AgF₆NiRb₂ (Fm3̄m, cubic), (110) surface, 11.9 Å thick film by PBEsol => E_vac − E_F 5.5 eV
PdPt₂Ti₂ (P4/mbm, tetragonal), (100) surface, 7.3 Å thick film by HISS+SOC => E_vac − E_F 4.5 eV